- GaAs, O on the As site adjacent to Sn on the Ga site (OAs–SnGa), charge +1, spin 1/2, about C3v symmetry, nucleus: As with 4 Ga at 2.44 to 2.46 Å, 4.81 Å from the atom with the most spin, mean of 3 alike: PBEsol on HSE06 geometries (remark: this charge is never the stable one; the isotropic part lacks core polarization; in a test radical the isotropic part was over 25% off the all-electron value) ⁷⁵As isotropic hyperfine coupling constant a_iso -1.72 MHz, ⁷⁵As anisotropic HFCC (A∥ − A_iso)/2 1.56 MHz
- GaP, As on the Ga site (AsGa), charge -1, spin 1/2, about C3v symmetry, nucleus: As with 3 P at 2.40 to 2.42 Å, part of the defect and with the most spin: DD-PBE0 on HSE06 geometries (remark: a mean over unlike nuclei or directions; the isotropic part lacks core polarization) ⁷⁵As isotropic hyperfine coupling constant a_iso 1429 MHz, ⁷⁵As anisotropic HFCC (A∥ − A_iso)/2 105 MHz
- diamond cubic Si [Fd-3m], As on Si's site next to S on Si's site, charge 0, spin 1/2, about Cs symmetry, nucleus: As with 3 Si at 2.37 Å, part of the defect, 4.01 Å from the atom with the most spin: HSE (remark: the cell is far too small for this state; rough, as it's sensitive to the k-mesh; the isotropic part lacks core polarization; in a test radical the isotropic part was over 25% off the all-electron value) ⁷⁵As isotropic hyperfine coupling constant a_iso 116 MHz, ⁷⁵As anisotropic HFCC (A∥ − A_iso)/2 0.55 MHz